First-principles data

trigonal LaAu2ZnAl2(11-20) surface (space group P-3m1, trigonal), 4.4 Å thick layer by PBEsol => work function φ 4.23 eV